Simulation summary

ωB97M-V//ωB97X-D3(BJ) gives the gas-phase dissociative electron attachment e⁻ + SiH2F(NsBu2) → SiH2F⁻ + NsBu2 (remark: not checked against measurements) a thermochemical threshold at 0 K of 2.67 eV.

LAK on r2SCAN geometries predicts that GaAs:Be (F-43m, N_Be = 6.9×10²⁰ cm⁻³, 3.12% of Ga sites) (periodic array of neutral dopants, at the undoped r2SCAN lattice, no spin-orbit coupling) (remark: not checked against measurements) has a L-valley offset from the conduction band edge in the undoped material of 0.269 eV and a L-valley energy shift with respect to the CB edge due to doping of -0.011 eV.

r2SCAN+rVV10 gives the etch step (*N)2SiF2 + HCl(g) → (*N)SiClF2 + *NH (HCl breaking the Si-N back bond; once the site has reacted with 1 HF) on amorphous Si3N4 with NH2 and NH surface densities of 4.3 and 4.3 nm⁻² (at the Si that starts bonded to F at 1.59, F at 1.61, N at 1.73 and N at 1.75 Å, whose 1.73 Å bond breaks, 1.16 nm² cell) (remark: its edge-sharing tetrahedra may be unusually reactive; one patch of a glass that a learned potential made; one site of one small amorphous model; the surface is metastable, as it has a lower form) a change in zero-point energy from the separated reactants to the product of 0.16 eV.

PBE0-D3(BJ)//ωB97X-D3(BJ) gives the reaction IrS3(g) → IrS2(g) + S(g) (remark: not checked against measurements) a BDE(0 K) of 3.92 eV.